{"compound": "triclinic K2Sn4Se5S3", "space_group": "P1, No. 1", "method": "HSE06", "energy of mixing from KSn2Se4 and KSn2S4 in the Cm structure [meV/atom]": 2.914}